{"compound": "MgCo6Si6", "space_group": "P6/mmm", "method": "SevenNet-l3i5 (machine-learned potential)", "min. optical phonon freq. at Γ (imag. as negative) [cm-1]": -65.22}